Computed values

Task: estimate the r²SCAN result for tetragonal Co2O(PO4) (P4122).
Answer: shear modulus of elasticity 76 GPa and E 198 GPa

Task: estimate the r2SCAN+U result for a (0001)-oriented rhombohedral Mn3WO6 surface (R3).
Answer: E_surf 0.84 J/m2

Task: estimate the r²SCAN result for orthorhombic GdRuO3 (Cmcm).
Answer: average volume per atom 11.5 A^3/atom

Q: What does r²SCAN give for trigonal Y8TiB12CO2 (P-3m1)?
A: The D_calc is 5.25 g/cm³, the signed distance to the hull of all other phases (positive above) is 56 meV/atom, the E_coh is 6.29 eV per atom and the Fermi-level density of states is 0.22 per eV per atom.

Q: What does r²SCAN give for BaAl2O3(TeO3) (P1)?
A: The D_calc is 4.15 g/cm³, the signed distance to the hull of all other phases (positive above) is 101 meV/atom and the E_coh is 5.46 eV per atom.

Task: estimate the r2SCAN+rVV10 result for monoclinic Y2PtP2S (P21/m).
Answer: average volume per atom 20.0 A^3/atom

Task: estimate the r²SCAN result for orthorhombic BaSrCu2S3 (Pnma).
Answer: magnetic moment per atom 0.00 μB/atom

Task: estimate the r²SCAN result for monoclinic ScGa5As (P2/m).
Answer: D_calc 5.63 g/cm³, signed distance to the hull of all other phases (positive above) 78 meV/atom, E_coh 3.39 eV per atom and Fermi-level density of states 0.21 per eV per atom